DFT results

Within r2SCAN+rVV10, tetragonal Ca₅Tl₄F₂ in I4/mmm is found to have a net magnetic moment μ of 0.00 μB/atom. Within GGA-PBEsol, Sr2Pd2H in P4/mmm is found to have a net magnetic moment μ of 0.00 μB/atom. rhombohedral Bi₂SeS₂ in R-3m was studied in r2SCAN+D4, where its net magnetic moment μ equals 0.00 μB/atom. Within r²SCAN, hexagonal Zr₅Si₃S in P6₃/mcm is found to have a net magnetic moment μ of 0.00 μB/atom. Within HSE, In2S3 in R-3c is found to have a net magnetic moment μ of 0.00 μB/atom. Within r2SCAN+rVV10, tetragonal AlPS₄ in P-42c is found to have a net magnetic moment μ of 0.00 μB/atom. Within r2SCAN+rVV10, rhombohedral Rb₂C₆H in R-3m is found to have a net magnetic moment μ of 0.00 μB/atom. Within r²SCAN, Cs2Ti5O11 in C2/m is found to have a net magnetic moment μ of 0.00 μB/atom. cubic Pd₄Cu₃In in Im-3m was studied in r²SCAN, where its net magnetic moment μ equals 0.00 μB/atom. Within r²SCAN, LiV2ReO9 in P-3m1 is found to have a net magnetic moment μ of 0.00 μB/atom. orthorhombic BaB₂C₆ in Cccm was studied in r²SCAN, where its net magnetic moment μ equals 0.00 μB/atom. Within r2SCAN+rVV10, CsAu3Te2 in P-3m1 is found to have a net magnetic moment μ of 0.00 μB/atom.